crystal	space group	case	functional	remark	result	expt.
hexagonal Ni$_{6}$InSn	P-6m2	-	HSE12s	-	average DOS within approximately ±0.4 eV of the Fermi level 0.525 states/eV per atom	-
tetragonal Ta$_{3}$W$_{2}$Ru	P4/mmm	iron-on-tungsten substitution, 1-in-8 replacement	r2SCAN	-	average DOS within approximately ±0.4 eV of the Fermi level 0.534 states/eV per atom; spin polarisation in the vicinity of the Fermi level 7.19 %; net spin magnetic moment per cell 1.417 μB; maximum local spin moment 1.982 μB	-
cubic AgCu$_{3}$V$_{4}$O$_{12}$	Im-3	neutral oxygen vacancy, 40 atoms/cell	r2SCAN	doubtful: the cells may be in different spin or electronic states, so their differences needn't come from the stated change	average DOS within approximately ±0.4 eV of the Fermi level 0.282 states/eV per atom	-
rhombohedral Sn$_{7}$Ge$_{2}$Si$_{5}$	R3m	-	GAM	-	average DOS within approximately ±0.4 eV of the Fermi level 0.091 states/eV per atom	-
trigonal silver antimony ditelluride (AgSbTe$_{2}$)	P-3m1	neutral silver vacancy (site 1 of 2), 36 atoms/cell	r2SCAN	-	average DOS within approximately ±0.4 eV of the Fermi level 0.501 states/eV per atom	-
hexagonal Nb$_{2}$WAlC$_{2}$	P6$_{3}$mc	-	TM	-	average DOS within approximately ±0.4 eV of the Fermi level 0.403 states/eV per atom	-
Th3P4-type Np$_{3}$As$_{4}$	-	-	r2SCAN+SOC	-	average DOS within approximately ±0.4 eV of the Fermi level 0.784 states/eV per atom; maximum local spin moment 3.049 μB; magnitude of the largest atomic orbital magnetic moment 1.615 μB	ordered moment = 1.74 μB (Th3P4 type, for Np)
tetragonal ScCo$_{4}$Sb$_{2}$	P4$_{2}$/mnm	-	BEEF-vdW	-	average DOS within approximately ±0.4 eV of the Fermi level 1.178 states/eV per atom; spin polarisation in the vicinity of the Fermi level -48.24 %; maximum local spin moment 1.154 μB	-
orthorhombic HfTa$_{3}$C$_{4}$	Cmmm	neutral tantalum vacancy (site 2 of 2), 32 atoms/cell	LAK	-	average DOS within approximately ±0.4 eV of the Fermi level 0.214 states/eV per atom	-
tetragonal MgRh$_{2}$Pt	P4/mmm	lead-on-magnesium substitution, 1-in-8 replacement	HSE06	-	average DOS within approximately ±0.4 eV of the Fermi level 0.504 states/eV per atom	-
tetragonal BaPtSnGe$_{2}$	I4mm	-	r2SCAN+SOC	-	average DOS within approximately ±0.4 eV of the Fermi level 0.345 states/eV per atom	-
trigonal WTi$_{2}$C$_{2}$Si	P3m1	neutral interstitial hydrogen atom, 48 atoms/cell	N12	-	average DOS within approximately ±0.4 eV of the Fermi level 0.404 states/eV per atom	-
MnPd14Cu	P4/mmm	neutral Cu-on-Pd antisite (site 1 of 5), 32-atom cell	r2SCAN+rVV10	-	average DOS within approximately ±0.4 eV of the Fermi level 1.097 states/eV per atom; spin polarisation in the vicinity of the Fermi level -11.94 %; net spin magnetic moment per cell 15 μB; maximum local spin moment 4.241 μB	-
Mo2TiWSe7S	P1	two solute atoms far from each other	HSE06+D3(BJ)	-	average DOS within approximately ±0.4 eV of the Fermi level 0.223 states/eV per atom	-
monoclinic Mn$_{3}$Pt$_{5}$	P2/m	-	r2SCAN	-	average DOS within approximately ±0.4 eV of the Fermi level 0.518 states/eV per atom; maximum local spin moment 4.146 μB	-
rhombohedral Sc$_{8}$PTe$_{3}$S$_{3}$	R-3m	neutral scandium vacancy (next to 3 S), 30 atoms/cell	PBEsol	-	average DOS within approximately ±0.4 eV of the Fermi level 0.527 states/eV per atom	-